r2SCAN+rVV10 predicts that Ge<sub>20</sub>Sb<sub>5</sub>Se<sub>48</sub>Te<sub>27</sub> glass (remark: a learned potential made the glass) has a mass density of 4.726 g cm⁻³, a modulus of elasticity of 16.5 GPa, an average atomic coordination of 2.48, a mean nearest-neighbour bond distance of 2.508 Å and a formation energy per atom of -0.106 eV/atom.
r2SCAN+rVV10 predicts that Ge<sub>8</sub>S<sub>50</sub>Te<sub>42</sub> glass (remark: a learned potential made the glass) has a mass density of 4.102 g cm⁻³, a modulus of elasticity of 16.1 GPa, an average atomic coordination of 2.26, a mean nearest-neighbour bond distance of 2.446 Å and a formation energy per atom of 0.0341 eV/atom.
r2SCAN+rVV10 predicts that amorphous Zr50Bi40Ti10 oxide (remark: a learned potential made the glass) has a mass density of 6.806 g cm⁻³, a modulus of elasticity of 92.9 GPa, an average cation coordination number of 5.93, a mean nearest-neighbour bond distance of 2.180 Å and a formation energy per atom of -2.78 eV/atom.
r2SCAN+rVV10 gives Si<sub>0.5</sub>La<sub>0.26</sub>Zr<sub>0.16</sub>B<sub>0.08</sub>O<sub>x</sub>N<sub>y</sub> glass (N/(N+O) = 0.2) (remark: a learned potential made the glass) a mass density of 4.252 g cm⁻³, a modulus of elasticity of 93.1 GPa, an average cation coordination number of 5.09, a mean nearest-neighbour bond distance of 2.070 Å and a formation energy per atom of -2.87 eV/atom.
r2SCAN gives non-crystalline B<sub>35</sub>Fe<sub>55</sub>Ta<sub>10</sub> (remark: a learned potential made the glass) a mass density of 8.633 g cm⁻³, a mean nearest-neighbour bond distance of 2.421 Å and a formation energy per atom of -0.0595 eV/atom.
r2SCAN+rVV10 predicts that Al<sub>0.68</sub>Ta<sub>0.27</sub>Hf<sub>0.05</sub>O<sub>1.795</sub> glass (remark: a learned potential made the glass) has a mass density of 5.175 g cm⁻³, a modulus of elasticity of 135 GPa, an average cation coordination number of 4.93, a mean nearest-neighbour bond distance of 1.879 Å and a formation energy per atom of -3.17 eV/atom.
r2SCAN+rVV10 gives Ag<sub>5</sub>Ge<sub>13</sub>Sb<sub>21</sub>Se<sub>61</sub> glass (remark: a learned potential made the glass) a mass density of 5.062 g cm⁻³, a modulus of elasticity of 21.0 GPa, an average atomic coordination of 2.78, a mean nearest-neighbour bond distance of 2.557 Å and a formation energy per atom of -0.172 eV/atom.
r2SCAN predicts that non-crystalline B<sub>10</sub>C<sub>5</sub>Fe<sub>85</sub> (remark: a learned potential made the glass) has a mass density of 7.434 g cm⁻³, an average atomic coordination of 12.3, a mean nearest-neighbour bond distance of 2.515 Å and a formation energy per atom of 0.102 eV/atom.
r2SCAN+rVV10 gives amorphous Si69Al31 oxynitride with 12% N (remark: a learned potential made the glass) a mass density of 2.501 g cm⁻³, a modulus of elasticity of 88.7 GPa, an average cation coordination number of 4.02, a mean nearest-neighbour bond distance of 1.683 Å and a formation energy per atom of -2.72 eV/atom.
r2SCAN+rVV10 predicts that As<sub>22</sub>Ge<sub>28</sub>Sb<sub>20</sub>Te<sub>30</sub> glass (remark: a learned potential made the glass) has a mass density of 5.571 g cm⁻³, a modulus of elasticity of 31.4 GPa, an average atomic coordination of 3.07, a mean nearest-neighbour bond distance of 2.666 Å and a formation energy per atom of 0.0825 eV/atom.
r2SCAN+rVV10 gives Si<sub>0.61</sub>B<sub>0.39</sub>O<sub>x</sub>N<sub>y</sub> glass (N/(N+O) = 0.3) (remark: a learned potential made the glass) a mass density of 2.296 g cm⁻³, a modulus of elasticity of 86.4 GPa, an average cation coordination number of 3.59, a mean nearest-neighbour bond distance of 1.578 Å and a formation energy per atom of -2.18 eV/atom.
r2SCAN gives non-crystalline B<sub>20</sub>Co<sub>36</sub>Fe<sub>36</sub>Ga<sub>8</sub> (remark: a learned potential made the glass) a mass density of 7.825 g cm⁻³, an average atomic coordination of 12.1, a mean nearest-neighbour bond distance of 2.455 Å and a formation energy per atom of -0.0163 eV/atom.
r2SCAN+rVV10 gives Ba<sub>0.25</sub>Pb<sub>0.25</sub>Te<sub>0.5</sub>O<sub>1.5</sub> glass (remark: a learned potential made the glass) a mass density of 6.031 g cm⁻³, a modulus of elasticity of 31.8 GPa, an average cation coordination number of 4.86, a mean nearest-neighbour bond distance of 2.396 Å and a formation energy per atom of -1.66 eV/atom.
r2SCAN+rVV10 predicts that Nb<sub>0.44</sub>Te<sub>0.56</sub>O<sub>2.22</sub> glass (remark: a learned potential made the glass) has a mass density of 5.144 g cm⁻³, a modulus of elasticity of 61.7 GPa, an average cation coordination number of 4.87, a mean nearest-neighbour bond distance of 1.969 Å and a formation energy per atom of -1.93 eV/atom.
r2SCAN+rVV10 predicts that amorphous Al70Si30 oxynitride with 45% N (remark: a learned potential made the glass) has a mass density of 3.052 g cm⁻³, a modulus of elasticity of 190 GPa, an average cation coordination number of 4.25, a mean nearest-neighbour bond distance of 1.807 Å and a formation energy per atom of -2.23 eV/atom.
r2SCAN+rVV10 predicts that Si<sub>0.94</sub>Al<sub>0.06</sub>O<sub>x</sub>N<sub>y</sub> glass (N/(N+O) = 0.28) (remark: a learned potential made the glass) has a mass density of 2.498 g cm⁻³, a modulus of elasticity of 111 GPa, an average cation coordination number of 3.98, a mean nearest-neighbour bond distance of 1.669 Å and a formation energy per atom of -2.34 eV/atom.